DFT results

Al2PBi [I-42d] was studied in WC (remark: doubtful), where its conduction-band effective mass equals 0.31 m₀.

Within PBEsol, InGaCrAlO6 [R3] is found to have a conduction-band effective mass of 0.36 m₀.